Calculated properties

At the hybrid DFT (HSE06) level, CsH2PO4 in P21/m shows a bulk modulus of 22 GPa. At the PET-OMat, Reuss's bound at 300 K, on a structure that the potential relaxed and DFT didn't level, otavite (CdCO3) in R-3c shows a bulk modulus of 78 GPa. Experimentally, it has a bulk modulus of 97 GPa.